First-principles data

| Compound | Symmetry | System | Method | Remark | εzz (z normal to the (001) plane) [%] |
|---|---|---|---|---|---|
| Zn2SnCdTe4 | I-4 | (001) biaxial strain, ε = -0.75% | HSE06 | - | 1.128 |
| WPd3Cu2 | P4/mmm | -1% biaxial strain in the (001) plane | r²SCAN | - | 1.495 |
| Zn2Ir4TiHf | I-4m2 | (001) biaxial strain, ε = +1.6% | r²SCAN | - | -2.010 |
| AlPd7 | I4/mmm | (001) biaxial strain, ε = +0.8% | r²SCAN | - | -1.193 |
| β′-Cu4Ti | - | (001) biaxial strain, ε = +1.5% | r²SCAN | - | -2.397 |
| Cu2AuGeTe4 | I-42m | (001) biaxial strain, ε = +1% | r²SCAN | - | -1.356 |
| Cu6CoPt | P4/mmm | (001) biaxial strain, ε = +1.6% | PBEsol | - | -2.526 |
| CdGdAsO | P4/nmm | (001) biaxial strain, ε = -1.6% | PBEsol | - | 1.447 |
| Ga2Se2Te | I41md | +0.75% biaxial strain in the (001) plane | HSE06 | - | -0.410 |
| Ti2FeIr2CuGa2 | P-4m2 | -0.5% biaxial strain in the (001) plane | PBEsol | - | 0.570 |
| Ga2AlAs3 | I-4m2 | +1.2% biaxial strain in the (001) plane | r²SCAN | - | -1.089 |
| Au3Pd4V | Fmmm | (001) biaxial strain, ε = -2% | r²SCAN | doubtful: the cells may be in different spin or electronic states, so their differences needn't come from the stated change | 3.048 |
| InPt4La2Si3 | P-4m2 | (001) biaxial strain, ε = +1% | r²SCAN | - | -1.201 |
| Ce3Ni2B2N3 | I4/mmm | -0.5% biaxial strain in the (001) plane | r²SCAN | - | 0.324 |
| AlFe7 | I4/mmm | (001) biaxial strain, ε = +1.2% | PBEsol | - | -1.372 |
| scheelite-type BaMoO4 | I41/a | -1.5% biaxial strain in the (001) plane | HSE06 | - | 1.529 |
| TiMn2Fe5 | I4/mmm | +3% biaxial strain in the (001) plane | r²SCAN | doubtful | -3.774 |
| CdCuGe2As4 | I-4 | (001) biaxial strain, ε = +2.4% | r²SCAN | - | -3.196 |
| Sb2InSn | P4/mmm | (001) biaxial strain, ε = -3% | r²SCAN | - | 0.781 |
| PbPd7P2 | I4/mmm | (001) biaxial strain, ε = -2.4% | r²SCAN | - | 2.828 |
| InVHf2 | P4/mmm | (001) biaxial strain, ε = -0.5% | r²SCAN | - | 0.653 |
| WFe2Ni | P4/mmm | +1.6% biaxial strain in the (001) plane | PBEsol | - | -2.114 |
| D023 Pd3Mn | - | (001) biaxial strain, ε = -3% | r²SCAN | - | 4.196 |
| Ga2Ti2Fe | P4/mbm | (001) biaxial strain, ε = -1.5% | PBEsol | - | 1.514 |
| IrFeYSi2 | I-4m2 | (001) biaxial strain, ε = +2% | r²SCAN | - | -1.374 |
| MnFePtNi9 | P4mm | -3.6% biaxial strain in the (001) plane | PBEsol | - | 4.048 |
| Hf3Te2 | I4/mmm | (001) biaxial strain, ε = +1.2% | r²SCAN+D3(BJ) | - | -0.736 |
| Mn2BaGe2 | I4/mmm | (001) biaxial strain, ε = +1% | PBEsol | - | -1.459 |
| Sc2FeGa4Sn2 | I4/mmm | +1.5% biaxial strain in the (001) plane | r²SCAN | - | -0.948 |
| SnPb2Si13 | P-42m | -1.2% biaxial strain in the (001) plane | r²SCAN | - | 0.935 |
| CdCuAgSiTe4 | I-4 | (001) biaxial strain, ε = +0.8% | HSE06 | - | -0.944 |
| Zn3Hg2Te5 | I-4m2 | (001) biaxial strain, ε = +1.5% | r²SCAN | - | -1.856 |